Calculated properties

C22F14 in P21/c
functional: r2SCAN+rVV10
electron effective mass m*: 1.85 m₀

delafossite cuprous aluminate in R-3m, under uniaxial strain of +2% in the [0001] direction
functional: DFT-LDA
electron effective mass m*: 0.68 m₀

AgAlSe4Sn in I-4
functional: HSE
electron effective mass m*: 0.21 m₀

PbMg2SeTe2 in Cm
functional: GLLB-SC
electron effective mass m*: 0.66 m₀

CdMg3P3Rb in Pmm2, constrained to the CsMg3CdP3 lattice
functional: mBEEF
electron effective mass m*: 0.43 m₀

BGaN2 in Aem2, at 1 GPa
functional: r2SCAN+rVV10
electron effective mass m*: 0.52 m₀

AlGaSSeTe in Pc, +1.12% [100]/[010] shear strain
functional: r²SCAN
remark: doubtful: the result may have an error that comes from the set-up or the analysis
electron effective mass m*: 1.56 m₀

AgCl2F4FrSn in C2, +1.6% biaxial (001) strain at constant perpendicular cell length
functional: HSE
electron effective mass m*: 0.58 m₀

Cs2PbS4Zn2 in C2/m
functional: r2SCAN-L
electron effective mass m*: 0.53 m₀

LaInGeN2O2 in P3m1
functional: HSE
electron effective mass m*: 0.34 m₀

C5H10N2O5 in C2/c, at 1 GPa
functional: rVV10
electron effective mass m*: 6.98 m₀

MoTe2 in P-6m2, at 2 GPa
functional: LDA (VWN)
electron effective mass m*: 0.49 m₀